Simulation summary

* amorphous SiO2 with 4.1 OH per nm², N atom (in C6H20AlN3; bonded to H, 2 C and Al) of reacted Al(NMe2)3 (turned into C6H20AlN3 (with H2 from the slab, on O)), coverage 0.69 per nm²: HSE06 ΔSCF on r2SCAN+rVV10 geometries (remark: not checked against measurements; one small patch, and a learned potential made the glass; the surface is metastable, as it has a lower form; other products may be lower) core-level N 1s binding-energy shift (relative to N bonded to 2 C and Al in gaseous Al(NMe2)3) 3.36 eV
* amorphous indium gallium zinc oxide with an atomic ratio of In:Ga:Zn = 5:1:3, Zn atom (neighbours O at 1.88, 1.97, 1.98 and 2.17 Å; nearest metal In at 2.90 Å; 3.97 Å from the defect) at interstitial H (charge +1; as a hydroxyl; nearest metals In at 2.5 Å, In at 2.5 Å, In at 3.0 Å, In at 3.0 Å and In at 3.0 Å): HSE06 on r2SCAN geometries (remark: such values missed their lab check; a learned potential made the glass) quadrupole coupling C_Q of ⁶⁷Zn 46.4 MHz, field-gradient asymmetry η 0.48
* bare Ru(0001) surface, ordered monolayer of the alcohol C12H26O (R-OH → RO* + ½ H2, R = dodecyl), 4.54 molecules per square nanometre, with 2 in the computational cell: rev-vdW-DF2 (remark: this kind of calculation missed its lab check; such tilts were far too large) mean tilt of the tails from the surface normal 39.5 degrees
* D019 Al3Y (P63/mmc), averaged over orientations, single crystal with fully diffuse surfaces: r2SCAN + a Boltzmann size-effect model (remark: not checked against measurements; its bulk resistivity comes from a calculation that missed its lab check) thin-film resistivity at 295 K (5 nm thick) 39.0 μΩ cm, thin-film resistivity at 295 K (10 nm thick) 28.9 μΩ cm, thin-film resistivity at 295 K (20 nm thick) 23.5 μΩ cm, thin-film resistivity at 295 K (50 nm thick) 20.1 μΩ cm
* AlCl3 on Si(111) terminated by one F atom per surface Si atom, non-dissociative adsorption, θ = 0.87 nm⁻²: ωB97M-V//r2SCAN+rVV10 (remark: not checked against measurements; an idealized termination) adsorption energy (against half a free Al2Cl6 molecule) 0.10 eV
* InGaZnO4 with an amorphous structure, O atom (bonded to 2 Ga and 1 Zn; 3.74 Å from the defect) at an O vacancy holding one H (charge +1; as H on metal; the missing O was bonded to 2 Ga and 1 Zn; nearest metals Ga at 1.8 Å, Zn at 1.8 Å, Ga at 2.9 Å, Zn at 3.8 Å and Ga at 3.9 Å): DFT-r2SCAN (remark: such values missed their lab check; a learned potential made the glass) quadrupole coupling C_Q of ¹⁷O 4.48 MHz, field-gradient asymmetry η 0.81
* CH4 adsorbed on CoAl(110) exposing both Al and Co atoms: RPBE//rev-vdW-DF2 (remark: the same calculation in rev-vdW-DF2 missed its lab check) adsorption energy (negative if bound) 0.05 eV
* reaction cyclo[C(CH2CH3)CH2CHCHCHCH]* → PhEt* + H* on Mo(321), PhEt: ethylbenzene: RPBE//rev-vdW-DF2 activation barrier from the adsorbed reactant 0.28 eV
* hydroxylated (-111) surface of monoclinic HfO2 with 2.3 terminal and 2.3 bridging OH groups per nm², N atom (in C4H13HfN2; bonded to 2 C and Hf) of the adsorbed product of the step O-Hf(NMe2)3* → O-HfH(NMe2)2* + MeN=CH2 (earlier: Hf(NMe2)4 binds at O-H and loses NMe2 as HNMe2), 0.76 nm⁻² coverage: r2SCAN ΔSCF on r2SCAN+rVV10 geometries (remark: its lab check passed, but had no case like this; the product may have lower forms) core-level N 1s binding energy (from the vacuum level of the adsorbate-free surface, calibrated to one measured line) 402.68 eV
* a-Si3N4 with an areal density of 4.3 per nm² for NH2 and 4.3 per nm² for NH, reaction N-H* + Ru(EtCp)2 → N-Ru(EtCp)* + EtCpH (Ru(EtCp)2 = bis(ethylcyclopentadienyl)ruthenium) at a full inhibitor layer of HCOOH (bound by HCOOH + NH2* → CHO2* + NH3; 4.3 per nm²), lateral cell area 1.16 nm², under 10 Pa of gas: transition-state theory on optB88-vdW//r2SCAN+rVV10 (remark: not checked against measurements; its edge-sharing tetrahedra may be unusually reactive; one patch of a glass that a learned potential made; the slab has a lower form; with estimated vibrations) log10 of the net rate per site in s⁻¹, ignoring competing reactions (150 °C) -18.6, log10 of the net rate per site in s⁻¹, ignoring competing reactions (250 °C) -14.6, log10 of the net rate per site in s⁻¹, ignoring competing reactions (350 °C) -12.4
* amorphous Al2O3 with 7.2 OH per nm², reaction W(CO)6 → W(CO)5* + CO, 1.11 nm² cell: HSE06-D3(BJ)//r2SCAN+rVV10 (remark: not checked against measurements; one patch of a glass that a learned potential made; other bonds change too; the slab has a lower form) reaction energy (from the separated reactants to the adsorbed products) -0.26 eV, reaction energy (from the separated reactants to the separated products) -0.04 eV, desorption energy of the gaseous product 0.22 eV
* gaseous Mo(EtCp)(NO)⁺, doublet, cation of: (ethylcyclopentadienyl)(nitrosyl)molybdenum: ωB97X-D3(BJ) shortest Mo-C distance (center to ligand) 2.213 Å, longest Mo-C distance (center to ligand) 2.322 Å, Mo-N distance 1.802 Å, EtCp-Mo-N angle 122 degrees
* free-standing (111) slab of monoclinic (P21/c) Hf0.5Zr0.5O2 with 3 cation layers, 4 H2O adsorbed on each side of the slab per 49 Å² cell, alternating Hf and Zr cation planes: r2SCAN+rVV10 (remark: not checked against measurements; sensitive to the arrangement of H; the k-mesh can miss a band edge) ionisation energy (face with the higher vacuum level) 6.44 eV, ionisation energy (face with the lower vacuum level) 6.33 eV, electron affinity (face with the higher vacuum level) 1.83 eV, electron affinity (face with the lower vacuum level) 1.72 eV, calculated band gap (counting any surface states) 4.60 eV
* gaseous RhOI⁺, quartet, cation of: iodooxorhodium: ωB97X-D3(BJ) (remark: a ground state's spin is unsure) zero-point energy 0.085 eV
* InGaZnO4 (space group R3m) doped with 3.1×10²¹ cm⁻³ Lu on 25% of the In sites, periodically doped crystal, Ga and Zn segregated by layer, neutral dopants, cell held at the pristine r2SCAN size and shape, no spin-orbit interaction: HSE06 on r2SCAN geometries (remark: not checked against measurements) dopant scattering potential for electrons (rms matrix element times cell volume, between states 1.12 Å⁻¹ apart and 2.69 eV from the band edge) 11 eV Å³
* isolated F⁰–Al⁰ atom pair, most stable electronic state found within the spin-unrestricted approach: scalar-relativistic Hartree-Fock (remark: unlike r2SCAN's) net number of unpaired spins (0.1 Å apart) 4